According to r2SCAN+U shifted to the HSE06 gap, NiP2O7 (R-3) has a calculated excess of the optical onset over the energy gap of 0.13 eV, a photon energy at which the direct absorption coefficient reaches 10 μm⁻¹ of 2.81 eV, a direct absorption coefficient at 589 nm of 0.00 per μm and a maximum theoretical PV efficiency for a 0.5-micrometer-thick absorber (direct absorption only) of 7.6 %.
At the r2SCAN shifted to the HSE06 gap level, Cu3K3As2 (R-3m, no. 166) shows a calculated excess of the optical onset over the energy gap of 0.01 eV, a photon energy at which the direct absorption coefficient reaches 10 μm⁻¹ of 2.42 eV, a direct absorption coefficient at 589 nm of 2.4 per μm and a maximum theoretical PV efficiency for a 0.5-micrometer-thick absorber (direct absorption only) of 21.2 %.
At the r2SCAN+U shifted to the HSE06 gap level, IrFe3Sr4O12 (P4/m, no. 83) shows a calculated excess of the optical onset over the energy gap of 0.43 eV, a photon energy at which the direct absorption coefficient reaches 10 μm⁻¹ of 1.76 eV, a direct absorption coefficient at 589 nm of 29 per μm and a maximum theoretical PV efficiency for a 0.5-micrometer-thick absorber (direct absorption only) of 20.4 %.
At the r2SCAN shifted to the HSE06 gap level, lithium osmate (LiOsO3) (R-3c, no. 167) shows a calculated excess of the optical onset over the energy gap of 0.35 eV, a photon energy at which the direct absorption coefficient reaches 10 μm⁻¹ of 2.02 eV, a direct absorption coefficient at 589 nm of 33 per μm and a maximum theoretical PV efficiency for a 0.5-micrometer-thick absorber (direct absorption only) of 18.0 %.
At the r2SCAN+rVV10 shifted to the HSE06 gap level, TlAuPaTe3 (P21/m) shows a calculated excess of the optical onset over the energy gap of 0.11 eV, a photon energy at which the direct absorption coefficient reaches 10 μm⁻¹ of 2.22 eV, a direct absorption coefficient at 589 nm of 7.5 per μm and a maximum theoretical PV efficiency for a 0.5-micrometer-thick absorber (direct absorption only) of 28.3 %.
According to r2SCAN+rVV10 shifted to the HSE06 gap, CdCl6 (P-1, no. 2) has a calculated excess of the optical onset over the energy gap of 0.05 eV, a photon energy at which the direct absorption coefficient reaches 10 μm⁻¹ of 4.00 eV, a direct absorption coefficient at 589 nm of 0.00 per μm and a maximum theoretical PV efficiency for a 0.5-micrometer-thick absorber (direct absorption only) of 0.2 %.
According to r2SCAN+rVV10 shifted to the HSE06 gap, PuMnTlS3 (P21/m, no. 11) has a calculated excess of the optical onset over the energy gap of 0.40 eV, a photon energy at which the direct absorption coefficient reaches 10 μm⁻¹ of 3.10 eV, a direct absorption coefficient at 589 nm of 0.00 per μm and a maximum theoretical PV efficiency for a 0.5-micrometer-thick absorber (direct absorption only) of 10.4 %.
According to r2SCAN shifted to the HSE06 gap, Li3Mg2USe6 (C2/m) has a calculated excess of the optical onset over the energy gap of 0.21 eV, a photon energy at which the direct absorption coefficient reaches 10 μm⁻¹ of 2.52 eV, a direct absorption coefficient at 589 nm of 0.00 per μm and a maximum theoretical PV efficiency for a 0.5-micrometer-thick absorber (direct absorption only) of 15.0 %.
According to r2SCAN+U shifted to the HSE06 gap, dimanganese trioxide (Mn2O3) (C2/c, no. 15) has a calculated excess of the optical onset over the energy gap of 0.09 eV, a photon energy at which the direct absorption coefficient reaches 10 μm⁻¹ of 2.87 eV, a direct absorption coefficient at 589 nm of 0.00 per μm and a maximum theoretical PV efficiency for a 0.5-micrometer-thick absorber (direct absorption only) of 10.5 %.
At the r2SCAN shifted to the HSE06 gap level, YInGa2S6 (C2/c) shows a calculated excess of the optical onset over the energy gap of 0.20 eV, a photon energy at which the direct absorption coefficient reaches 10 μm⁻¹ of 3.41 eV, a direct absorption coefficient at 589 nm of 0.00 per μm and a maximum theoretical PV efficiency for a 0.5-micrometer-thick absorber (direct absorption only) of 11.3 %.
According to r2SCAN+U shifted to the HSE06 gap, NpUMn2O8 (Cmmm, no. 65) has a calculated excess of the optical onset over the energy gap of 0.06 eV, a photon energy at which the direct absorption coefficient reaches 10 μm⁻¹ of 1.65 eV, a direct absorption coefficient at 589 nm of 16 per μm and a maximum theoretical PV efficiency for a 0.5-micrometer-thick absorber (direct absorption only) of 31.5 %.
According to r2SCAN shifted to the HSE06 gap, Ce3As2N2 (C2/m, no. 12) has a calculated excess of the optical onset over the energy gap of 0.25 eV, a photon energy at which the direct absorption coefficient reaches 10 μm⁻¹ of 1.04 eV, a direct absorption coefficient at 589 nm of 53 per μm and a maximum theoretical PV efficiency for a 0.5-micrometer-thick absorber (direct absorption only) of 19.1 %.